optB88-vdW run on M'-yttrium orthotantalate (P2/c), Sc dopant on an Y site, 1 out of 4 (remark: doubtful: it includes the strain energy of another functional's geometry) finished: substitution energy = 0.96 eV